First-principles data

formula; space group; system; functional; remark; result
Si (silicon); #227; substitutional Te on the Si site at the 90° Shockley partial dislocation, Burgers vector 1/6⟨112⟩, line along ⟨110⟩, glide plane (111), core structure: glide set, with the double-period reconstruction, one defect per 15.4 Å of line; r²SCAN; this method missed its lab check; "segregation energy from the bulk (charge state +2) to the dislocation core (charge state +1), Fermi level at mid-gap, sign chosen so that positive means attraction 0.72 eV; Eb to the dislocation (q = +2, Eb > 0 attractive) 0.40 eV; Eb to the dislocation (q = +1, Eb > 0 attractive) 0.76 eV; Eb to the dislocation (q = 0, Eb > 0 attractive) 1.01 eV"
SiC (silicon carbide); #186; H interstitial at the Si-core 90° basal Shockley partial dislocation, 4H polytype, Burgers vector 1/3⟨1-100⟩, line along ⟨11-20⟩, glide plane (0001), core structure: glide set, with the single-period reconstruction, one defect per 12.3 Å of line; HSE06 on r²SCAN geometries; "the same calculation in r2SCAN missed its lab check in Si; the clean core has a lower form, which was corrected for"; "Eb to the dislocation (q = +1, Eb > 0 attractive) 1.42 eV; Eb to the dislocation (q = -1, Eb > 0 attractive) 1.14 eV"
Ge (germanium); #227; Ge-site B at a perfect (undissociated) screw dislocation, Burgers vector 1/2⟨110⟩, line along ⟨110⟩, core structure: glide set, reconstructed with a double period, one defect per 16.1 Å of line; dielectric-dependent r²SCAN hybrid on r²SCAN geometries; "the same calculation in r2SCAN missed its lab check in Si; an electronic state is unsure"; Eb to the dislocation (q = -1, Eb > 0 attractive) 0.07 eV
Mo (molybdenum); #229; interstitial boron atom at the 1/2⟨111⟩ edge dislocation, Burgers vector b = 1/2⟨111⟩, ξ = ⟨112⟩, glide on (110), linear defect density of 1 per 7.7 Å; r²SCAN on PBEsol geometries; this method missed its lab check in other metals; binding energy to the dislocation (positive = attractive) 2.44 eV
GaAs (gallium arsenide); #216; Mg_Ga substitutional defect at a 30° Shockley partial with Ga core, Burgers vector 1/6⟨112⟩, line along ⟨110⟩, glide plane (111), core structure: glide set, with its core atoms paired along the line, one defect per 16.0 Å of line; r²SCAN; "this method missed its lab check in Si; includes the potential of a charged line, which depends on the cell"; "segregation energy to the dislocation with EF at VBM + 0.18 eV, sign chosen so that positive means attraction 0.69 eV; segregation energy to the dislocation with EF at VBM + 0.88 eV, sign chosen so that positive means attraction 0.23 eV"
Cu (copper); #225; interstitial copper atom at the 1/2⟨110⟩ edge dislocation, Burgers vector b = 1/2⟨110⟩, ξ = ⟨112⟩, glide on (111), linear defect density of 1 per 8.7 Å; GGA-PBEsol; "the same calculation in r2SCAN missed its lab check; may not be converged with the cell's size"; binding energy to the dislocation (positive = attractive) 1.89 eV
Ru (ruthenium); #194; Ru-site Cu at an ⟨a⟩ edge dislocation of the prismatic slip system, b = 1/3⟨11-20⟩, ξ ∥ [0001], gliding on (1-100), periodic images of the defect 8.5 Å apart along the line; GGA-PBEsol; the same calculation in r2SCAN missed its lab check in other metals; binding energy to the dislocation (positive = attractive) 0.86 eV
Rh (rhodium); #225; Rh-site W impurity at the 60° dislocation (b = 1/2⟨110⟩), Burgers vector b = 1/2⟨110⟩, ξ = ⟨110⟩, glide on (111), linear defect density of 1 per 8.0 Å; GGA-PBEsol; the same calculation in r2SCAN missed its lab check in other metals; binding energy to the dislocation (positive = attractive) 0.29 eV
Ni (nickel); #225; substitutional Cu on the Ni site at the 1/2⟨110⟩ edge dislocation, Burgers vector b = 1/2⟨110⟩, ξ = ⟨112⟩, glide on (111), linear defect density of 1 per 8.7 Å; r²SCAN on RPBE geometries; this method missed its lab check; binding energy to the dislocation (positive = attractive) 0.15 eV
W (tungsten); #229; interstitial fluorine atom at the 1/2⟨111⟩ edge dislocation, Burgers vector b = 1/2⟨111⟩, ξ = ⟨112⟩, glide on (110), linear defect density of 1 per 7.7 Å; GGA-PBEsol; the same calculation in r2SCAN missed its lab check; binding energy to the dislocation (positive = attractive) 3.74 eV
GaN (gallium nitride); #186; substitutional Na on the Ga site at a mixed-type threading dislocation with b = a + c, b = 1/3⟨11-23⟩, line direction [0001], slip plane (1-100), lowest-energy core found, one defect every 10.4 Å along the line; r²SCAN; "this method missed its lab check in Si; may not be converged with the cell's size"; "segregation energy from the bulk (charge state -2) to the dislocation core (charge state 0), Fermi level at mid-gap, sign chosen so that positive means attraction 2.75 eV; Eb to the dislocation (q = +1, Eb > 0 attractive) 4.49 eV; Eb to the dislocation (q = 0, Eb > 0 attractive) 3.80 eV; Eb to the dislocation (q = -1, Eb > 0 attractive) 3.02 eV; Eb to the dislocation (q = -2, Eb > 0 attractive) 2.41 eV"
Ir; Fm-3m; Zn on Ir's site at the 1/2⟨110⟩ 60° dislocation, Burgers vector 1/2⟨110⟩, line along ⟨110⟩, glide plane (111), one defect per 8.1 Å of line; RPBE on PBEsol geometries; the same calculation in r2SCAN missed its lab check in other metals; binding energy to the dislocation (positive = attractive) 0.53 eV
Ta; Im-3m; interstitial O at the 1/2⟨111⟩ screw dislocation, Burgers vector 1/2⟨111⟩, line along ⟨111⟩, one defect per 8.5 Å of line; GGA-PBEsol; "the same calculation in r2SCAN missed its lab check; may be wrong, to judge by measurements"; binding energy to the dislocation (positive = attractive) 0.30 eV
CdTe (cadmium telluride); #216; Cl_i at the Cd-terminated core of the 30° Shockley partial, Burgers vector 1/6⟨112⟩, line along ⟨110⟩, glide plane (111), core structure: glide set, unreconstructed, one defect per 18.5 Å of line; r²SCAN; "this method missed its lab check in Si; includes the potential of a charged line, which depends on the cell"; Eb to the dislocation (q = -1, Eb > 0 attractive) 1.45 eV